Calculated properties

BiWSbO6 (C2) by the study of doping limits (r²SCAN, against HSE06's band edges) -> p-type pinning energy relative to the VBM 1.54 eV, E_C − E_F at the n-type doping limit 0.23 eV
CsBa4Ge5 (Cmcm) by r²SCAN+rVV10 (remark: the magnetic order is undecided) -> largest atom-resolved magnetic moment 0.06 μB, μ_0M 0.01 T, unsigned degree of spin polarisation at E_F 4 %
realgar (As4S4) by r²SCAN+rVV10 -> ρ 3.55 g/cc, formation energy with respect to competing phases 24 meV per atom, cohesive energy 3.21 eV per atom; vs experiment: density = 3.506 g/cm³ (α, 292 K)
Ca2HfO4 (Pbca) by r²SCAN -> average volume per atom 13.8 Å³ per atom
Na5(CN2)2 (C2/m) by r²SCAN+rVV10 -> enthalpy of formation -0.52 eV per atom
MgHgS2 (P-4m2) by r²SCAN -> high-frequency dielectric constant ε_∞ (r2SCAN) 7.20
CuZnF5 (P2_1/c) by r²SCAN+U -> magnetization M 0.00 μ_B/atom
NaCaSn3GeAs4 (Pm) by r²SCAN+rVV10 -> ρ 5.35 g/cc, formation energy with respect to competing phases 25 meV per atom, cohesive energy 3.46 eV per atom, N(E_F) 0.11 per eV per atom
Ni4Pt2In2N(111) surface (P4/mmm), without spin polarization by r²SCAN -> specific surface energy 1.47 J/m²
Ra2Ba2O(O2)3 (Cmmm) by r²SCAN+rVV10 -> ρ 6.82 g/cc, formation energy with respect to competing phases 53 meV per atom, cohesive energy 4.69 eV per atom
anorpiment (As2S3) by an optimally tuned hybrid with spin-orbit coupling -> computed E_g 2.95 eV; vs experiment: As2S3 (amorphous): optical gap = 2.4 eV (298 K, Tauc gap, approximate, optical absorption)
BaPt2O4 (P-1) by r²SCAN -> enthalpy of formation -1.42 eV per atom